DFT results

r²SCAN+rVV10 predicts that BiEu₂Rb₂Sb (space group P4mm) has a formation enthalpy of -0.86 eV per atom.
r²SCAN gives Mg4AuGa (space group R-3m) a formation enthalpy of -0.27 eV per atom.
r²SCAN gives NbSi (space group Pnma) a formation enthalpy of -0.59 eV per atom.
r²SCAN gives Tl2Ni3Se4 (space group Fmmm) a formation enthalpy of -0.38 eV per atom.
r²SCAN predicts that BaCaMg10 (space group Pmmm) has a formation enthalpy of -0.04 eV per atom.
r²SCAN gives Al₂CuMo (space group Cmmm) a formation enthalpy of -0.19 eV per atom.
r²SCAN predicts that Ba₂SbSn₃ (space group Fmmm) has a formation enthalpy of -0.65 eV per atom.
r²SCAN gives Al₄LaNiPt₂ (space group R3̄m) a formation enthalpy of -0.91 eV per atom.
r²SCAN predicts that Nb4W5Mo (space group P4/mmm) has a formation enthalpy of -0.04 eV per atom.
r²SCAN predicts that Ta3V3Pt2 (space group R32) has a formation enthalpy of -0.47 eV per atom.
r²SCAN predicts that CaK₂O₄Zn₂ (space group C2/m) has a formation enthalpy of -1.87 eV per atom.
r²SCAN predicts that F₁₂Na₆P (space group P1̄) has a formation enthalpy of -2.74 eV per atom.
r²SCAN predicts that In₂La₃Pd₄ (space group C2/m) has a formation enthalpy of -0.83 eV per atom.
r²SCAN predicts that AuCaSr (space group I4mm) has a formation enthalpy of -0.56 eV per atom.
r²SCAN gives CoCuGe₂Ni (space group Pmma) a formation enthalpy of -0.12 eV per atom.
r²SCAN predicts that NbPt₆Rh₅ (space group Immm) has a formation enthalpy of -0.25 eV per atom.